At the DFT (PBEsol) level, orthorhombic RbTlTaSBr5 (space group Imm2) shows a mean atomic volume of 30.2 Å³/atom.

According to PET-OMat-S (machine-learned potential), orthorhombic Ta4VSi (space group Amm2) has an incompressibility of 185 GPa.

According to r²SCAN+SOC, orthorhombic BaLaAs (space group Fmmm) has a near-Fermi-level density of states (DOS, window half-width ≈ 0.4 eV) of 0.871 states/eV per atom.

At the hybrid DFT (HSE06) level, monoclinic Zr3CoBi (space group P2_1/m) (remark: doubtful: it includes the strain energy of another functional's geometry) shows a formation enthalpy of -0.28 eV/atom.

According to r²SCAN+D3(BJ), an atomically thin sheet of monoclinic PoHgSe2 (space group C2/m) (thickness of 4 layers) has an E_vac − E_VBM of 5.15 eV.

According to DFT (r2SCAN), hexagonal Mn3Ge (remark: doubtful) has a lattice parameter along the a axis of 5.453 angstrom and an average distance from each atom to its closest neighbor of 2.687 angstrom. When it is measured, a = 5.36, c = 4.32 Å (hexagonal DO19).

According to PBEsol+D3(BJ), hexagonal Cd2Cu3Si (space group P6_3/mmc) has a calculated electronic band gap of 0.00 eV.

At the DFT (r2SCAN) level, the (10-10) surface of trigonal MnNiSe2 (space group P-3m1) (9.4 Å slab) shows a WF of 5.36 eV.